DFT results

We ran rev-vdW-DF2 on cyclo[CH2CH2CH2CH2CH2CH] adsorbed on Ru(10-11) and found that its closest C(ads)–Ru(surf) contact is 2.19 Å, its closest H(ads)–Ru(surf) contact is 1.87 Å, its intramolecular C–H bond length of the adsorbed species is 1.18 Å and its max. C-C bond length (adsorbate) is 1.54 Å.